{"formula": "elemental silicon-I", "case": "Co interstitial (Co_{i}), charge 0, spin 1/2, about D3d symmetry, nucleus: Si with 4 Si at 2.36 to 2.37 Å, 3.52 Å from the atom with the most spin, mean of 2 alike", "xc": "PBEsol on HSE06 geometries", "remark": "not HSE06's ground state; another electronic state than HSE06's; not a gapped ground state in this method", "Voronoi spin population of the atom [electrons]": -0.001}
{"formula": "wurtzite ZnO(10-10) surface, hydroxylated to 3.0 terminal OH nm⁻² and 3.0 bridging OH nm⁻², with 3.0 H2O nm⁻²", "case": "reaction O-H* + WF6 → O-WF5* + HF (first ligand exchange), A = 1.34 nm² per surface cell", "xc": "transition-state theory on r2SCAN+rVV10", "remark": "this method missed its lab check on barriers; other bonds change too", "base-10 logarithm of the rate constant (s⁻¹) at 100 °C, with the adsorbed state as the initial state": -2.3, "base-10 logarithm of the rate constant (s⁻¹) at 200 °C, with the adsorbed state as the initial state": 0.9, "base-10 logarithm of the rate constant (s⁻¹) at 300 °C, with the adsorbed state as the initial state": 3.0, "base-10 logarithm of the rate constant (s⁻¹) at 400 °C, with the adsorbed state as the initial state": 4.5}
{"formula": "HCHO adsorbed on Mo(110) precovered with 10.7 O per nm²", "case": "1.12 nm² cell", "xc": "optB88-vdW//rev-vdW-DF2", "remark": "the same calculation in rev-vdW-DF2 missed its lab check on clean surfaces; the layer has a lower arrangement that the search missed", "energy of adsorption (negative = exothermic) [eV]": -1.93}
{"formula": "Al(CH3)2Cl2 on η2-CuAl(001) with mixed Al/Cu termination (cell axes ordered b < c < a)", "xc": "rev-vdW-DF2", "remark": "this method missed its lab check; some starts fell apart, so it may be short-lived", "formation energy w.r.t. Al(s) + CH4(g) + HCl(g) + H2(g) [eV]": -3.05}
{"formula": "gaseous SiCpH2", "case": "name: (cyclopentadienyl)dihydridosilicon", "xc": "PBE0-D3(BJ)//ωB97X-D3(BJ)", "remark": "not checked against measurements", "adiabatic EA [eV]": 1.50, "E(neutral) − E(anion) at the anion's equilibrium geometry [eV]": 2.21}
{"formula": "reaction Ir(MeCp)(chd)* → Ir(cyclo[C(CH2)CHCHCHCH])(chd)* + H* on Ir(211) precovered with 7.7 NH per nm²", "case": "1.82 nm² cell, chd: 1,3-cyclohexadiene", "xc": "optB88-vdW//rev-vdW-DF2", "remark": "the same calculation in rev-vdW-DF2 missed its lab check on clean surfaces' barriers", "transition-state energy referenced to the vapour-phase reactant [eV]": -0.76}
{"formula": "SiH2Cl2* → SiHCl2* + H* over RuSi(110) in the CsCl structure type, Ru/Si-terminated, carrying 2.1 TMM/nm²", "case": "0.97 nm² cell, tmm: trimethylenemethane", "xc": "r2SCAN+rVV10//rev-vdW-DF2", "remark": "the same calculation in rev-vdW-DF2 missed its lab check on clean surfaces' barriers; the surface itself rearranges; the layer rearranges into a higher form than its reference, and a lower one may exist; an adsorbed state may be short-lived; it may split as it lands", "activation energy (Ea) relative to the adsorbed reactant state [eV]": 0.27}
{"formula": "cubic boron monoarsenide", "sg": "F-43m", "case": "H interstitial (H_{i}), net spin moment: 0 μB for charge +1, 1 μB for charge 0", "xc": "HSE06", "remark": "such barriers missed their lab check, and real ones can be far lower", "Marcus barrier for electron capture in charge state +1 [eV]": 0.80, "classical hole trapping barrier from configuration-coordinate potential energy curves, defect charge 0 before capture [eV]": 1.02, "activation barrier for capture of a hole at charge 0, Marcus model [eV]": 0.13}
{"formula": "Ge-Si bond breaking by HF(aq) in SiGe modeled as a GeH2(SiH3)-SiH3 cluster", "case": "with 1 more explicit water and 1 M etchant, direct path bypassing any adduct", "xc": "ωB97M-V/SMD//B3LYP-D4", "remark": "this method missed its lab check", "relative Gibbs energy of the pre-reactive complex (25 °C, separated reactants as zero) [kJ mol⁻¹]": 28.9, "ΔG(separated reactants → intermediate) at 25 °C, with the bond cleaved and a new substituent on the central atom [kJ mol⁻¹]": 224.6, "Gibbs free energy of the second transition state (H transfer) relative to the separated reactants at 25 °C [kJ mol⁻¹]": 233.9, "ΔG of the product complex vs. separated reactants (25 °C) [kJ mol⁻¹]": 11.9}
{"formula": "Ge(OH)F2–SiH3 + H2O (aqueous Ge–Si cleavage, SiGe cluster model)", "case": "pure water, 3 explicit water molecules added, via the associative pathway", "xc": "r2SCAN-D4/SMD//B3LYP-D4", "remark": "this method missed its lab check", "relative Gibbs energy of the pre-reactive complex (25 °C, separated reactants as zero) [kJ mol⁻¹]": 9.7, "G(TS1) − G(separated reactants) for Ge–O bond formation with H transfer at 25 °C [kJ mol⁻¹]": 41.8, "G_rel of the intermediate (adduct, 25 °C, separated reactants as reference) [kJ mol⁻¹]": 10.1, "free energy of the second transition state (Ge–Si bond breaking and hydrogen transfer) with respect to the isolated reactants at 25 °C [kJ mol⁻¹]": 162.3, "ΔG of the product complex vs. separated reactants (25 °C) [kJ mol⁻¹]": -5.5}
{"formula": "HF2⁻(aq) with NH4⁺(aq) cleaving the Si-Si bond of SiF-Si at a corner of a ten-atom silicon cluster capped with H modelling a (111) surface", "case": "3 extra explicit H2O, [preassociated etchant] = 1 M, associative mechanism", "xc": "ωB97M-V/C-PCM//B3LYP-D4", "remark": "this method missed its lab check", "largest free energy barrier at 25 °C measured from the reactants or any preceding minimum [kJ mol⁻¹]": 93.9, "log10 of the Eyring rate constant per bond (s⁻¹) at 25 °C and 1 M preassociated etchant": -3.7}
{"formula": "Zn and W co-doped wurtzite GaN (25% and 8.33% of cation sites, respectively)", "case": "zero pressure, single Ga32Zn12W4N48 SQS realization, uniform (no nucleation or domain walls) switching through the layered hexagonal structure", "xc": "LDA", "remark": "not checked against measurements; an electronic state is unsure; a structure has almost no gap, so the k-mesh may be too coarse", "polarization switching barrier [meV per formula unit]": 327.1, "reaction energy of polarization switching, E_final − E_initial, without dopant rearrangement [meV per formula unit]": 14.1}
{"formula": "beta-Ga2O3", "sg": "C2/m", "case": "Al on Ga's site next to Mg on Ga's site, charge +1, spin 1, on the Ga site with 6 O at a mean 2.00 Å and the Ga site with 6 O at a mean 2.00 Å, about C1 symmetry, nucleus: Ga with 4 O at 1.81 to 1.92 Å, 1.92 Å from the atom with the most spin", "xc": "PBEsol on HSE06 geometries", "remark": "the isotropic part lacks core polarization", "isotropic hf interaction constant a of ⁶⁹Ga [MHz]": -31.6, "dipolar hyperfine coupling T(⁶⁹Ga) (A∥ = A_iso + 2T) [MHz]": 0.96}
{"formula": "yttrium-doped HfO2 in the polar Pca2_1 phase, Y on 6.25% of cation sites with compensating V_O on 1.56% of O sites", "case": "film orientation (111), biaxial strain -3%, one Hf30Y2O63 SQS, switching path: uniform, via tetragonal", "xc": "HSE06 on r2SCAN+rVV10 geometries", "remark": "not checked against measurements", "polarization switching barrier [meV per formula unit]": 29.2}
{"formula": "initially bare Ru(10-10), after adsorbing 1.1 Br per nm²", "case": "reaction HBr(g) → Br(surface) + 1/2 H2(g), 0.92 nm² cell", "xc": "r2SCAN+rVV10", "remark": "this method missed its lab check; r2SCAN+rVV10's magnetism here may be an artefact", "integral reaction energy at this coverage, averaged from zero coverage [eV]": -2.17}
{"formula": "bare monoclinic-phase HfO2 (001) substrate", "case": "surface Hf atom (bonded to 5 O, and to C of the adsorbate; 0.8 Å below the adsorbate-free surface's top heavy atom) beside intact adsorbed AlMe3, 0.95 nm⁻² coverage", "xc": "PBEsol ΔSCF on r2SCAN+rVV10 geometries", "remark": "its lab check passed, but had no case like this; the surface is metastable, as it has a lower form; its calibration, in a metal, may not carry over; at best metastable, as a reacted form is lower; less sure for a transition metal in a compound", "EB(Hf 4f7/2) (adsorbate-free surface E_vac = 0, calibrated to one experimental line) [eV]": 21.86}
{"formula": "N2H4* dissociation to NH2NH* and H* on the Rh(111) surface at a Cp precoverage of 1.9 nm⁻²", "case": "in-plane cell area 1.57 nm²", "xc": "harmonic transition-state theory on optB88-vdW//rev-vdW-DF2", "remark": "the same calculation in rev-vdW-DF2 missed its lab check on clean surfaces' barriers; any barrier to entering the layer is left out", "log₁₀ of the reaction probability per gas-surface collision at 300 °C, without blocking by the layer": -0.3}
{"formula": "amorphous indium gallium oxide with an atomic In:Ga ratio of 2:1", "case": "O atom (bonded to 3 In and 1 Ga at 1.86 to 2.31 Å), sample 8, generated by quenching, no defect introduced", "xc": "HSE06 on r2SCAN geometries", "remark": "such values missed their lab check; a learned potential made the glass", "oxygen-17 quadrupolar coupling C_Q [MHz]": -2.70}
{"formula": "amorphous Si40C44H60 (SiC:H, [H] = 42 at.%)", "case": "reaction Si-Si + H2S → Si-SH + H-Si of one molecule with one Si-Si bond, one site selected for a low-lying transition state, d(Si–Si) = 2.4 Å, attacked Si with 3 C and 1 Si neighbors, leaving Si with 3 C and 1 Si, ∠ at the latter = 96°, 101° and 118° from this bond", "xc": "rev-vdW-DF2 on r2SCAN+rVV10 geometries", "remark": "barely checked against measurements; the glass is a bond-switching model; other bonds change too; probably about 0.2 eV too low, to judge by coupled cluster on molecules", "TS energy (relative to the isolated molecule and bare glass) [eV]": 0.89, "activation energy relative to the molecule's lowest-energy state next to the bond [eV]": 1.15}
{"formula": "elemental tantalum (Ta)", "sg": "Im-3m", "case": "Re on Ta's site at the ⟨100⟩ edge dislocation, b = ⟨100⟩, ξ ∥ ⟨011⟩, (011) glide plane, defect repeated periodically every 9.3 Å along the line", "xc": "RPBE on PBEsol geometries", "remark": "the same calculation in r2SCAN missed its lab check", "binding energy to the dislocation (positive = attractive) [eV]": 0.38}
{"formula": "anatase titanium(IV) oxide", "case": "Ni-for-Ti substitution (Ni_{Ti}), net spin moment: 0 μB for charge 0, 1 μB for charge -1", "xc": "HSE06", "remark": "the same atoms are lower as another defect; such barriers missed their lab check, and real ones can be far lower", "Marcus barrier for electron capture in charge state 0 [eV]": 0.70}
{"formula": "the reaction ZrF4* → ZrF3* + F* on Si-terminated ZrSi2(021) (axes c < a < b)", "xc": "harmonic transition-state theory on RPBE//rev-vdW-DF2", "remark": "an earlier saddle may be higher; only an estimate, as no saddle converged", "log10 kb (s⁻¹ per site, unit coverages) at 300 °C": 9.9, "log10 of the reactive uptake coefficient per gas-surface collision at T = 300 °C": -5.8}
{"formula": "bare bixbyite Y2O3(111)", "case": "top Y atom (originally bonded to 5 O) carrying 3 Cl and 2 CH3CN (the surface has 3 H on its O atoms), 1.94 nm² cell", "xc": "r2SCAN+rVV10", "remark": "a state may be metastable", "atomic charge of Y from Bader analysis [e]": 2.23, "net Bader charge of all ligands [e]": -2.43, "outward movement of the Y atom [Å]": 0.98, "shortest Y-surface bond distance, d_min [Å]": 2.15, "number of unbroken bonds between the Y atom and the surface": 3}
{"formula": "one additional C atom incorporated in an amorphous MoN matrix", "case": "mean of the model structures", "xc": "r2SCAN on a learned potential's geometries", "remark": "a learned potential made the glass; too high, as those sites weren't relaxed in DFT", "median of the other sites' energies referenced to the most stable site [eV]": 2.85}
{"formula": "Si-decorated Σ5(001) twist GB in fcc-Cu", "case": "on Cu sites, solute coverage 1.56 atoms/nm²", "xc": "PBEsol + Landauer transport", "remark": "the same calculation in r2SCAN missed its lab check on pure metals' clean boundaries; may not be converged", "ΔγGB (specific resistance change from the clean GB) [fΩ m²]": 0.050, "area-normalized resistance [fΩ m²]": 0.210, "mean electron reflection probability [%]": 18.9, "Landauer conductance divided by cross-sectional area [×10¹⁵ S/m²]": 0.8996}
{"formula": "amorphous InGaZnO_x (In/Ga/Zn molar ratio 1/1/4)", "case": "O atom (bonded to 4 Zn; 3.10 Å from the defect) at an O vacancy holding one H (charge +1; as H on metal; the missing O was bonded to 1 In and 2 Zn; nearest metals Zn at 1.7 Å, Zn at 1.7 Å, Zn at 2.8 Å, In at 3.0 Å and In at 3.3 Å)", "xc": "HSE06 on r2SCAN geometries", "remark": "such values missed their lab check; a learned potential made the glass; includes a lasting rearrangement of the glass", "oxygen-17 quadrupolar coupling C_Q [MHz]": -0.97}
{"formula": "niobium diboride (NbB2)", "sg": "P6/mmm", "case": "Rh diffusion by exchange with a vacancy, substituting for Nb, as a complex with a vacant Nb site", "xc": "r²SCAN", "remark": "not checked against measurements; the ideal crystal is unstable in this method", "solute–vacancy binding energy (positive = attractive) [eV]": -0.06}
{"formula": "amorphous InGaZnO_x (In/Ga/Zn molar ratio 2/3/1)", "case": "O atom (bonded to 1 In and 3 Ga; 3.23 Å from the defect) at interstitial H (charge +1; as a hydroxyl; nearest metals Ga at 2.6 Å, Ga at 2.6 Å, In at 2.7 Å, Zn at 2.8 Å and Ga at 2.8 Å)", "xc": "r²SCAN", "remark": "such values missed their lab check; a learned potential made the glass; includes a lasting rearrangement of the glass", "oxygen-17 quadrupolar coupling C_Q [MHz]": -3.38, "electric field gradient asymmetry parameter": 0.51}
{"formula": "Mo at the Si site near the interface of a-SiO2 on ML MoS2", "case": "layer: amorphous SiO2, distance from interface 2: 3.1 Å, bonded atoms: 4 O", "xc": "HISS", "remark": "one site in one model; includes a wider rearrangement of the stack; the defect moves or rebonds away from this site; not converged with the cell's size; the same calculation in HSE06 missed its lab check", "effective correlation energy U_eff at charge state 0 [eV]": 3.22}
{"formula": "stibnite diantimony trisulfide", "sg": "Pnma", "case": "Cu interstitial (Cu_{i}), chemical potentials referenced to the elemental phases", "xc": "r2SCAN+rVV10 with HSE06 band edges", "remark": "a lower state may be missing; not checked against measurements", "defect formation energy at mid-gap [eV]": 0.09, "thermodynamically stable charge state at EF = E_VBM + Eg/2 [e]": 1}
{"formula": "Al2Sc", "sg": "Fd-3m", "case": "free-standing 0.36 nm thick (110) film, 3 atomic layers, Al-terminated on both sides, T = 300 K, transport along [001]", "xc": "RPBE on rescaled r2SCAN geometries", "remark": "not checked against measurements", "width-normalised Sharvin conductance GSh/W [G₀/nm]": 2.58, "ballistic electrical conductance divided by cross-section area [×10¹⁵ S/m²]": 0.555, "conductance per unit cross section relative to bulk in the ballistic limit": 1.06, "conductivity ratio σ/σ_bulk assuming equal, constant relaxation times": 1.02, "percentage of ballistic conductance carried by majority-spin electrons [%]": 55}
{"formula": "antipolar orthorhombic (Pbca) Hf0.5Zr0.5O2 with Mg on 6.25% of the cation sites and compensating vacancies on 3.12% of the O sites", "case": "clamped to the polar phase's (001) plane at +2% biaxial strain, in its own lowest orientation, one quasi-random Hf15Zr15Mg2O62 cell", "xc": "r2SCAN+rVV10", "mean Bader net atomic charge on magnesium [e]": 1.77, "mean Bader net atomic charge on hafnium [e]": 2.73, "mean Bader net atomic charge on zirconium [e]": 2.68, "mean Bader net atomic charge on oxygen [e]": -1.36}